Computed values

formula & symmetry & case & functional & remark & γ$_{surf}$ [J/m²] \\
\hline
Mg$_{2}$NCl(0001) surface & R$\bar{3}$m & - & DFT (r2SCAN) & may be polar & 1.61 \\
GeMoO$_{4}$(001) surface & P2$_{1}$2$_{1}$2 & - & r²SCAN+U & - & 1.25 \\
K$_{7}$Nb$_{8}$O$_{24}$(100) surface & Pm$\bar{3}$m & - & DFT (r2SCAN) & - & 0.95 \\
CuHgBeGaTe4 & I-4 & (110) surface & r²SCAN+rVV10 & may be polar & 0.48 \\
Hf$_{2}$Ta$_{4}$Rh$_{5}$Ir$_{2}$Sb$_{7}$(010) surface & P1 & - & DFT (r2SCAN) & may be polar & 1.73 \\
inverse spinel CoGa$_{2}$O$_{4}$(001) surface & Imma & - & DFT (r2SCAN) & - & 1.41 \\
ScHfN2 & P4/nmm & (110) surface & DFT (r2SCAN) & - & 1.59 \\
Pt$_{2}$Bi$_{3}$(11$\bar{2}$6) surface & R$\bar{3}$ & - & DFT (r2SCAN) & - & 0.61 \\
cubic perovskite BaTiO$_{3}$(100) surface & - & - & r²SCAN+rVV10 & - & 1.36 \\
ZrVSi(001) surface & P4/nmm & - & DFT-PBEsol & - & 2.21 \\
NbMoO4 & P-1 & (010) surface & DFT (r2SCAN) & - & 1.65 \\
ZrReN$_{3}$(011) surface & Cmcm & - & DFT (r2SCAN) & - & 1.28 \\
MnCo$_{7}$(110) surface & Fm$\bar{3}$m & - & DFT (r2SCAN) & - & 2.63 \\
RhPtAs(111) surface & Fm$\bar{3}$m & - & r²SCAN+rVV10 & - & 1.05 \\
Ta$_{3}$NbS$_{6}$(0001) surface & P6$_{3}$22 & - & r²SCAN+rVV10 & may be polar & 1.50 \\
Mg4Ge2Te3 & P63/mmc & (21-30) surface & r²SCAN+rVV10 & - & 0.60 \\
KPdNb$_{7}$O$_{19}$(110) surface & Pc & - & DFT (r2SCAN) & may be polar & 0.83 \\
CaMg$_{2}$Zn$_{12}$GeF$_{32}$(110) surface & C2 & - & r²SCAN+rVV10 & - & 0.65 \\
K$_{4}$AgBiSe(211) surface & Imma & - & r²SCAN+rVV10 & perhaps lowered by a distortion & 0.37 \\
Sc5Zr2Ta3Os10 & R3m & (01-18) surface & DFT (r2SCAN) & - & 3.00 \\
Pt8Ge & I4/mmm & (211) surface & DFT (r2SCAN) & - & 1.57 \\
Cs$_{6}$MgGe$_{8}$(111) surface & Pa$\bar{3}$ & - & DFT (r2SCAN) & - & 0.17 \\
Ag$_{2}$Cu$_{2}$Te$_{3}$I$_{2}$(0001) surface & P$\bar{3}$m1 & - & r²SCAN+rVV10 & - & 0.14 \\
AgMg$_{8}$Cd$_{7}$Te$_{16}$(100) surface & P1 & - & DFT (r2SCAN) & - & 0.26 \\